Calculated properties

Crystal	Symmetry	Functional	Lattice constant a [Å]	Lattice constant b [Å]	Lattice constant c [Å]	Density [g/cm³]	Mean distance to the nearest neighbour [Å]	Β of the conventional cell [°]
monoclinic Fe2PdNiB2	Cm	DFT (PBEsol)	7.264	4.343	7.206	8.719	2.109	90.16